DFT results

crystal & space group & system & theory & average DOS within approximately ±0.2 eV of the Fermi level [states/eV per atom] \\
\hline
Ti₃NbCoAl₅ & P4mm, tetragonal & -3% strain applied along the [001] axis & DFT (LDA) & 0.784 \\